First-principles data

At the r²SCAN+rVV10 level, C16H4Cl4N4 (P-1) (+1% (001) biaxial strain) shows a calculated band gap of 1.7 eV.

At the GGA-PBEsol level, TaRhCoZn (F-43m) (+2.4% biaxial strain in the (110) plane) shows an orbital magnetic moment μL of the most magnetic species of 0.019 μ_B, an elastic strain energy of 13.59 meV atom⁻¹ and a ⟨σ∥⟩ (tension positive) of 6.379 GPa.

At the vdW-DF3-opt2 level, SbSeBr (P3m1) shows a volume per atom of 30 Å^3/atom.

At the HSE level, Cs2PbHgCl6 (P4/mmm) (P4/mmm-type order, 33% pairs of dissimilar atoms) shows a calculated band gap of 1.1 eV.

At the GLLB-SC level, CsGeTaS5 (P-1) (remark: doubtful) shows a directionally averaged hole effective mass (harmonic mean) of 0.739 m_e.

At the AM05 level, La4Zn2Al (R-3m) shows a calculated band gap of 0.0 eV.

According to GGA-PBEsol, Ca8Ir (Fm-3m) has a G_VRH of 9.27 GPa, a Young's modulus (Voigt–Reuss–Hill average) of 24.02 GPa, a single-crystal elastic constant C11 of 27.15 GPa, a single-crystal elastic constant C12 of 15.80 GPa, a single-crystal elastic constant C44 of 12.88 GPa and a ν (Hill average) of 0.296.

According to LDA, InBiSe2 (C2/m) has a density of electronic states g(E) within roughly 0.4 eV on either side of the Fermi level of 0.082 states/eV per atom.